Computed values

## WMo2Al [No. 225], neutral molybdenum antisite on the aluminum site, relative to the pure elements, supercell of 32 atoms
LDA results
remark: doubtful: it includes the strain energy of another functional's geometry
energy of formation: -0.38 eV

## InGa2P2Sb [No. 8], neutral indium antisite on the gallium site (next to 2 P and 2 Sb), relative to the pure elements, supercell of 36 atoms
r2SCAN results
energy of formation: 0.40 eV

## Sn4S3Se2Te3 [No. 156], neutral tin vacancy (site 2 of 4), relative to the pure elements, supercell of 36 atoms
rVV10 results
remark: doubtful: a reported test of magnetic order or of stability may not show what is said of it
energy of formation: 0.48 eV

## In3GaSe2S2 [Pm], neutral Ga-on-In antisite (next to 1 In, 1 S and 2 Se), 32-atom cell, from the pure elements
LDA results
energy of formation: -0.19 eV

## Ge5Si4C [No. 8], neutral silicon vacancy (site 3 of 4), relative to the pure elements, supercell of 30 atoms
PET-OMAD-S (machine-learned potential) results
energy of formation: 0.91 eV

## CoNi2Cu5 [No. 6], neutral oxygen interstitial, relative to the pure elements, supercell of 32 atoms
PBEsol results
energy of formation: 0.76 eV

## TiVAl2 [No. 123], neutral vanadium vacancy, relative to the pure elements, supercell of 36 atoms
PBEsol results
energy of formation: 1.53 eV

## In3GaP3As [No. 38], neutral gallium antisite on the arsenic site, relative to the pure elements, supercell of 32 atoms
PET-OMat-S (machine-learned potential) results
energy of formation: 1.79 eV